First-principles data

Within r2SCAN, a P atom occupying a Si lattice site (site 2 of 2) in Ge5Si (P3m1, no. 156) (substitution level 1/6) (remark: doubtful) is found to have a net spin magnetic moment per cell of 0.375 μ_B and a largest atomic spin magnetic moment of 0.035 μ_B.
Within PBEsol, a C atom occupying a N lattice site (next to 3 Ge) in ordered Ge1.5Si1.5N4 (P-6, no. 174) (substitution level 1/16) is found to have a net spin magnetic moment per cell of 1 μ_B and a largest atomic spin magnetic moment of 0.408 μ_B.
Within PBEsol, a Cl atom occupying an O lattice site (next to 1 Zr) in ordered PbZr0.5Ti0.5O3 (P4mm, no. 99) (substitution level 1/18) (remark: doubtful) is found to have a net spin magnetic moment per cell of 0.222 μ_B and a largest atomic spin magnetic moment of 0.058 μ_B.
A Cd atom occupying a Ga lattice site (next to 1 Ga and 3 Se) in ordered In0.5Ga0.5S0.25Se0.75 (P3m1, no. 156) (25% Cd-doped) was studied in PBE+D3(BJ) (remark: doubtful), where its net spin magnetic moment per cell equals 0.156 μ_B and its largest atomic spin magnetic moment equals 0.057 μ_B.
Within PBE, neutral antisite Al on the Sb sublattice (next to 3 Al and 1 Ga) in ordered Ga0.5Al0.5Sb (R3m, no. 160) (28-atom supercell) (remark: doubtful) is found to have a net spin magnetic moment per cell of 0.220 μ_B and a largest atomic spin magnetic moment of 0.011 μ_B.
A neutral Mg monovacancy (site 3 of 3) in Mg5ZnO6 (Cmmm, no. 65) (24-atom supercell) was studied in PBE+D3 (remark: doubtful: the moment doesn't fit the electron count, so bands are partly filled on this k-mesh), where its net spin magnetic moment per cell equals 1.688 μ_B and its largest atomic spin magnetic moment equals 0.177 μ_B.
Within PBEsol, a neutral Zn monovacancy (site 1 of 3) in CdZn5O6 (R3, no. 146) (24-atom supercell) (remark: doubtful: the moment doesn't fit the electron count, so bands are partly filled on this k-mesh) is found to have a net spin magnetic moment per cell of 1.2 μ_B and a largest atomic spin magnetic moment of 0.266 μ_B.
Within PBE, a neutral Sr monovacancy in SrMn2O4 (C2/c, no. 15) (28-atom supercell) is found to have a net spin magnetic moment per cell of 0.000 μ_B and a largest atomic spin magnetic moment of 2.923 μ_B.
Mn substituting for W in hexagonal WSi2 (P6222) (1 in 9) was studied in PBEsol (remark: doubtful), where its net spin magnetic moment per cell equals 1 μ_B and its largest atomic spin magnetic moment equals 1.038 μ_B.
Within PBE, a Bi atom occupying a Ge lattice site in ordered Ge0.5Si0.5O2 (C222_1, no. 20) (substitution level 1/4) is found to have a net spin magnetic moment per cell of 1 μ_B and a largest atomic spin magnetic moment of 0.284 μ_B.
Within PBEsol, a neutral Ga vacancy (site 2 of 2) in InGaN2 (P3m1) (under +2.4% of biaxial strain in the (0001) plane (on the ordered crystal's own axes), 32-atom cell) is found to have a net spin magnetic moment per cell of 2.996 μ_B and a largest atomic spin magnetic moment of 0.451 μ_B.
A neutral C monovacancy (site 1 of 2) in 4H-GeC (32-atom simulation cell, -2% equibiaxial strain parallel to (0001)) was studied in HSE06+D3(BJ) (remark: doubtful), where its net spin magnetic moment per cell equals 0.500 μ_B and its largest atomic spin magnetic moment equals 0.138 μ_B.
A Mg atom occupying an Al lattice site in LuGa2AlO6 (R3, no. 146) (substitution level 1/4) was studied in r2SCAN, where its net spin magnetic moment per cell equals 1 μ_B and its largest atomic spin magnetic moment equals 0.083 μ_B.
Within optB88-vdW, a Ge atom occupying a P lattice site in cristobalite-type BPO4 (substitution level 1/5) is found to have a net spin magnetic moment per cell of 1 μ_B and a largest atomic spin magnetic moment of 0.177 μ_B.
Within LDA, a Pb atom occupying an In lattice site in ordered In0.5Ga0.5Se (P-3m1, no. 164) (doped with 12.5% lead and biaxially strained by -1.2% in the (0001) plane) (remark: doubtful: the moment doesn't fit the electron count, so bands are partly filled on this k-mesh) is found to have a net spin magnetic moment per cell of 0.556 μ_B and a largest atomic spin magnetic moment of 0.177 μ_B.
Within PBEsol, a neutral P monovacancy (site 5 of 7) in InAl6P7 (Cm, no. 8) (42-atom supercell) (remark: doubtful: the moment doesn't fit the electron count, so bands are partly filled on this k-mesh) is found to have a net spin magnetic moment per cell of 0.879 μ_B and a largest atomic spin magnetic moment of 0.052 μ_B.
Cd substituting for Al in Sc2InAlN4 (Pmm2) (1 in 4) was studied in r2SCAN (remark: doubtful: the moment doesn't fit the electron count, so bands are partly filled on this k-mesh), where its net spin magnetic moment per cell equals 0.636 μ_B and its largest atomic spin magnetic moment equals 0.085 μ_B.
Within r2SCAN, Cl substituting for O in ilmenite-type LiAsO3 (R-3) (1 in 24) is found to have a net spin magnetic moment per cell of 1 μ_B and a largest atomic spin magnetic moment of 0.272 μ_B.
A Sn atom occupying a Nb lattice site in Li2BiNbO6 (R-3, no. 148) (substitution level 1/4) was studied in PBEsol, where its net spin magnetic moment per cell equals 0.980 μ_B and its largest atomic spin magnetic moment equals 0.080 μ_B.
Within PBE, a Nb atom occupying a Mn lattice site in MnO2 (P4_2nm, no. 102) (substitution level 1/12) (remark: doubtful: the moment doesn't fit the electron count, so bands are partly filled on this k-mesh) is found to have a net spin magnetic moment per cell of 2.92 μ_B and a largest atomic spin magnetic moment of 2.657 μ_B.
Within PBE, a vanadium atom occupying a Hf lattice site in tetragonal SrHfO3 (I4/mcm, no. 140) (substitution level 1/8) is found to have a net spin magnetic moment per cell of 1 μ_B and a largest atomic spin magnetic moment of 0.790 μ_B.
Bi substituting for Se (next to 3 Cd and 1 Zn) in CdZn2Se3 (P3m1) (1 in 12) was studied in LDA (remark: doubtful: the moment doesn't fit the electron count, so bands are partly filled on this k-mesh), where its net spin magnetic moment per cell equals 0.667 μ_B and its largest atomic spin magnetic moment equals 0.183 μ_B.
Within WC, a neutral Ge monovacancy in GeSi2O6 (C2, no. 5) (36-atom supercell) is found to have a net spin magnetic moment per cell of 4 μ_B and a largest atomic spin magnetic moment of 0.853 μ_B.
A S atom occupying a Br lattice site in rock-salt RbBr (25% S-doped) was studied in HSE06+D3(BJ), where its net spin magnetic moment per cell equals 1 μ_B.
Within PBEsol0, a neutral Cd monovacancy (next to 1 S and 3 Te) in Cd3S2Te (P3m1, no. 156) ((0001) biaxial strain ε = -3% (indexed on the ordered crystal's axes), 24 atoms per cell) (remark: doubtful) is found to have a net spin magnetic moment per cell of 0.500 μ_B and a largest atomic spin magnetic moment of 0.097 μ_B.
A Ga atom occupying a Zn lattice site (site 1 of 3) in Mg3Zn3S5Se (P3m1, no. 156) (substitution level 1/12) was studied in r2SCAN+rVV10 (remark: doubtful: the moment doesn't fit the electron count, so bands are partly filled on this k-mesh), where its net spin magnetic moment per cell equals 0.778 μ_B and its largest atomic spin magnetic moment equals 0.157 μ_B.
A Re atom occupying a Mo lattice site (site 1 of 3) in ordered W0.25Mo0.75STe (P3m1, no. 156) (substitution level 1/9) was studied in r2SCAN+rVV10 (remark: doubtful: the moment doesn't fit the electron count, so bands are partly filled on this k-mesh), where its net spin magnetic moment per cell equals 0.647 μ_B and its largest atomic spin magnetic moment equals 0.196 μ_B.
Within PBEsol, neutral F at an interstitial site in ordered In0.5Ga1.5O3 (R3, no. 146) (40-atom supercell) is found to have a net spin magnetic moment per cell of 1 μ_B and a largest atomic spin magnetic moment of 0.207 μ_B.
Pb substituting for In (site 4 of 4) in In4Se3S (C2/m) (6.25% Pb) was studied in PBE0 (remark: doubtful), where its net spin magnetic moment per cell equals 0.489 μ_B and its largest atomic spin magnetic moment equals 0.047 μ_B.
Within LDA, a neutral Si monovacancy (site 2 of 8) in GeSi2 (Cm, no. 8) (36-atom supercell) (remark: doubtful) is found to have a net spin magnetic moment per cell of 0.277 μ_B and a largest atomic spin magnetic moment of 0.084 μ_B.
Within HSE06, a Se atom occupying an As lattice site (site 2 of 3) in ordered AlP0.5As0.5 (Pm, no. 6) (substitution level 1/6) (remark: doubtful) is found to have a net spin magnetic moment per cell of 0.000 μ_B and a largest atomic spin magnetic moment of 0.000 μ_B.
Within PBEsol, a neutral In-on-As antisite in In3P2As (Pmm2) (24-atom cell) (remark: doubtful: the moment doesn't fit the electron count, so bands are partly filled on this k-mesh) is found to have a net spin magnetic moment per cell of 0.502 μ_B and a largest atomic spin magnetic moment of 0.068 μ_B.